Simulation summary

Within HSE03+SOC, ScHf2Si2(100) surface (space group P4/mbm) (d_slab = 7.0 Å) (remark: doubtful: it includes the strain energy of another functional's geometry) is found to have a specific surface energy of 2.14 J m-2.

Within DFT (PBEsol), zirconium on the mercury site in HgTe (space group P3221) (on 1 of 12 sublattice sites) (remark: doubtful) is found to have a unit-cell edge length a of 4.369 Å and a change in average atomic volume of -3.297 %.

A neutral Pt vacancy (4-fold site) in LaPt6Ge3Si (space group P-6m2) (33-atom cell) was studied in hybrid DFT (HSE06), where its electronic density of states near the Fermi level (within about 0.4 eV) equals 0.293 states/eV per atom.

Within DFT (PBEsol), La2ScTiO6 (space group P21/c) is found to have a magnetization M of 0.09 Bohr magnetons per atom.